Calculated properties

lonsdaleite (C) (space group P63/mmc); LDA (remark: without LO-TO splitting); highest-frequency Γ mode without LO–TO splitting: 1329 cm⁻¹ [experimental value: C (diamond, Fd-3m): highest zone-centre phonon = 1332 cm⁻¹ (single crystal, T2g, Raman)]
ordered InSe0.5S0.5, two-dimensional (2D) nanosheet; SCAN (remark: without LO-TO splitting); highest-frequency Γ mode without LO–TO splitting: 279 cm⁻¹